formula  space group  case  method  remark  result
10H-ZnS  P63mc  -2% uniaxial strain along [1-100]  PET-MAD-S 1.6 (machine-learned potential)  -  E_strained − E_unstrained 2.313 meV/atom; uniaxial normal stress (compression negative) -1.865 GPa
1H-AlCaSi  P-6m2  +1% biaxial strain in the (0001) plane  MACE-MPA-0 (machine-learned potential)  -  E_strained − E_unstrained 2.526 meV/atom; mean in-plane stress (negative in compression) 1.760 GPa
Sn2Ca2SrBa  Pmn21  +3.6% shear strain between [001] and [100]  PET-OMAD-S (machine-learned potential)  -  E_strained − E_unstrained 3.307 meV/atom; τ 0.853 GPa
TiOHCl  Pmm2  +1.6% biaxial strain in the (001) plane  LDA  doubtful  E_strained − E_unstrained 4.514 meV/atom; mean in-plane stress (negative in compression) 3.920 GPa